Compound; Symmetry; System; Method; Result
Ac2O4Zn; I4/mmm; -; AK13; mean electron mass 0.61 electron masses
Al2La3O9Ti; P-3m1; biaxial ε_∥ = +3%, (11-20) plane; r²SCAN; net moment 0.1 μB per atom